[r²SCAN-D4//ωB97X-D3(BJ)] gas-phase protolysis NiCp(NO) + HCl → NiCl(NO) + CpH (remark: the same calculation in ωB97M-V missed its lab check on activation energies; spin-contaminated; part of the path wasn't followed, so the barrier may be higher; a lower saddle may exist): enthalpy of the singlet transition state relative to the separated reactants at 298 K = 75.0 kJ mol⁻¹
[PBE0-D3(BJ)/SMD//B3LYP-D4] Si-H bond cleavage of cluster Si(GeH3)3-H (SiGe model) by acid hydrolysis, H3O⁺(aq), 3 further explicit waters, etchant at 1 mol/L, direct path with no adduct (remark: this method missed its lab check; probably too high, as the hydronium must stay beside the bond): activation free energy at 25 °C (largest rise from the reactants or any earlier minimum) = 134.5 kJ mol⁻¹, log10 of the per-bond transition state theory rate in s⁻¹ at 25 °C in 1 M etchant = -10.8